First-principles data

the reaction Mo(OH)* → Mo* + OH* on Si-terminated hexagonal MoSi2(10-11) was studied in RPBE//rev-vdW-DF2 (remark: this method puts whole depositions too far uphill), where its Δ_rE for separately adsorbed species equals 0.60 eV. Within PBE0-D3(BJ)//ωB97X-D3(BJ), the gas-phase dissociative electron attachment e⁻ + Te(SiH3)2 → Te(SiH3)⁻ + SiH3 (remark: not checked against measurements) is found to have a 0 K thermochemical limit for the reaction of 0.33 eV. La–Si co-doped polar o-phase ZrO2 (Pca2_1) with La on 6.25% and Si on 3.12% of cation sites, compensated by vacancies on 1.56% of O sites (unstressed, disorder represented by a single Zr29La2SiO63 quasirandom cell) was studied in r2SCAN+rVV10 (remark: not checked against measurements), where its a-axis lattice parameter equals 5.284 Å, its cell parameter b equals 5.104 Å and its cell length c equals 5.130 Å. The mean line of the regular Si atoms inside the amorphous SiO2 in a stack of SiO2-on-silicon system with (110) substrate orientation was studied in PBEsol ΔSCF on HSE06 geometries (remark: one small model of the interface; includes this model's interface dipole), where its Si 2p core-level binding energy referenced to the VBM of silicon and calibrated against one experimental peak equals 103.24 eV. Within ωB97X-D3(BJ), gaseous BMe2(OEt)⁺ (doublet, cation of: ethoxydimethylborane) is found to have a B Hirshfeld charge of 0.33 e, a least positive Hirshfeld charge on one methyl ligand of 0.18 e, a most positive Hirshfeld charge of an individual coordinated methyl group of 0.27 e, a q_Hirshfeld(OEt) of 0.22 e, a Hirshfeld atomic spin population of boron of 0.14 and a minimum Hirshfeld spin population on a single methyl ligand of 0.22. Within a mean-field microkinetic model on RPBE//rev-vdW-DF2 (worse than guessing on published processes), thermal ALD of Ru on Ru(10-15) from Ru(acac)2(CO)2, then NH3 (doses: 10 Pa for 2 s then 100 Pa for 10 s, with 5 s purges, acac: acetylacetonate) (remark: this model missed its lab check; every site acts as a step edge in the model; the precursor already loosens a ligand as it lands; the model has no sink for the precursor's carbon, so any that stays limits growth; no growth of Ru; that may be false, as this functional puts deposition too far uphill) is found to have a net per-cycle Ru growth at 100 °C of 0.00 atoms/nm², a net per-cycle Ru growth at 200 °C of 0.00 atoms/nm², a net per-cycle Ru growth at 300 °C of 0.00 atoms/nm² and a net per-cycle Ru growth at 400 °C of 0.00 atoms/nm². Within ωB97M-V//PBE0-D3(BJ), the gas-phase reaction InCl2(OMe) → InHCl2 + HCHO (remark: not checked against measurements) is found to have a one-step activation enthalpy at 298 K of 135.3 kJ/mol, a single-step barrier height in Gibbs free energy at 298 K and 1 bar of 140 kJ/mol, a single-step barrier height in Gibbs free energy at 500 K and 1 bar of 142 kJ/mol and a single-step barrier height in Gibbs free energy at 700 K and 1 bar of 144 kJ/mol. Within transition-state theory on ωB97M-V//r2SCAN+rVV10, MoO2Cl2 adsorbed on a full inhibitor layer of ethanethiol (bound by EtSH + OH* → C2H5S* + H2O; 4.5 per nm²), less one molecule per cell, on amorphous Al2O3 surface with an OH density of 7.2 nm⁻² (lateral cell area 1.11 nm², under 10 Pa of gas) (remark: not checked against measurements; one patch of a glass that a learned potential made; the slab has a lower form; with estimated vibrations) is found to have a log10 of the equilibrium fractional coverage by the intact molecule at 400 °C, ignoring reactions of -5.4. Within DFT (PBEsol), the W adatom on the bcc W(111) surface (bigger slab supercell, 135 atomic sites, without reconstruction) (remark: the same calculation in r2SCAN missed its lab check; this ideal face wouldn't be stable in equilibrium) is found to have an activation energy for migration of 2.57 eV. Within r2SCAN+rVV10, a full inhibitor layer of 1,3-diisopropylimidazol-2-ylidene (bound by IiPr + H* → C9H17N2*) on amorphous SiO2 surface with an OH density of 4.1 nm⁻² (surface cell area 1.45 nm², 0.7 molecules nm⁻²) (remark: one more molecule would fit; one patch of a glass that a learned potential made; the slab has a lower form) is found to have a fraction of the surface shadowed by the molecules' van der Waals spheres of 0.36, a diameter of the largest opening between the molecules of 8.3 Å and an average layer height above the surface, taken at the molecules' uppermost atoms of 3.5 Å. Within B2GP-PLYP-D3(BJ)//ωB97X-D3(BJ), the gas-phase dissociative ionization e⁻ + GeCl3(NMe2) → GeCl2(NMe2) + Cl⁺ + 2 e⁻ (remark: not checked against measurements) is found to have a 0 K thermochemical limit for the reaction of 16.64 eV. Within rev-vdW-DF2, CH3CH adsorbed on Si-terminated Mo5Si3(110) (remark: this method missed its lab check) is found to have a formation energy relative to CH4(g) and H2(g) of 1.18 eV. An In atom (bonded to 5 O; 3.76 Å from the defect) at an O vacancy holding one H (charge -1; as H on metal; the missing O was bonded to 1 Ga and 2 Zn; nearest metals Zn at 1.6 Å, Ga at 1.7 Å, Zn at 2.1 Å, Zn at 2.8 Å and Zn at 3.7 Å) in low-density non-crystalline InGaZnO4 (mass density 5.24 g/cm³) was studied in r2SCAN meta-GGA (remark: such values missed their lab check, which had only other elements; a learned potential made the glass; it may ionize in a larger cell; metals trap two of the electrons, and in HSE06 such forms are almost never as stable as charge +1), where its QCC C_Q for In-115 equals -199 MHz and its η (EFG) equals 0.41. Zr_i diffusion in wurtzite aluminium nitride (path: the lowest for long-range travel within one plane, charge +2) was studied in r2SCAN meta-GGA (remark: not checked against measurements), where its E_m(ΔV/V_0 = -1.5%, hydrostatic strain) equals 2.042 eV, its E_m(ΔV/V_0 = +1.5%, hydrostatic strain) equals 2.146 eV, its migration barrier E_m (ε_biaxial = -2%, (001) plane) equals 1.984 eV, its migration barrier E_m (ε_biaxial = +2%, (001) plane) equals 2.154 eV, its E_m under [100] uniaxial stress at -1% strain (most favourable orientation) equals 2.046 eV and its E_m under [100] uniaxial stress at +1% strain (most favourable orientation) equals 2.087 eV. Within optB88-vdW//rev-vdW-DF2, scission of surface-bound Mo(CH2CHCH2)(CO) into surface-bound Mo(CO) and CH2CHCH2 on Mo(111) (remark: the same calculation in rev-vdW-DF2 missed its lab check; the saddle has no imaginary mode on a rigid slab; DFT didn't follow the whole path) is found to have an activation barrier relative to the adsorbed reactant of 0.67 eV. Within r2SCAN+rVV10, the reaction 1/2 Br2(g) → Br(surface) on Br-covered Si(100) at 3.4 Br atoms/nm², starting from the clean p(2×2) buckled-dimer surface (cell area 1.18 nm²) (remark: this method missed its lab check on metals) is found to have an average ΔE of reaction over the coverage range from zero to the present coverage of -2.48 eV and an interval-averaged reaction energy (coverage from 1.7/nm² to the current coverage) of -2.48 eV.